Computed values

Task: estimate the r²SCAN+rVV10 result for tetragonal BaAgS2 [P4/mmm, #123].
Answer: L* (CIELAB colour) 64, CIELAB a* 6, CIE b* 41 and CIELAB chroma 41

Q: What does DFT-r2SCAN give for rhombohedral Ba2Pt6InAl [R-3m, #166]?
A: The theoretical E_g (with SOC) is 0.00 eV.

Task: estimate the r²SCAN+rVV10 result for rhombohedral YInGa2I6 [R3, #146].
Answer: NN Y–I separation 3.01 Å, NN Ga–I separation 3.17 Å and NN In–I separation 3.38 Å

Q: What does DFT-r2SCAN give for trigonal RaRuTeO6 [P312, #149]?
A: The basal-plane hole effective mass is 1.7 m_0.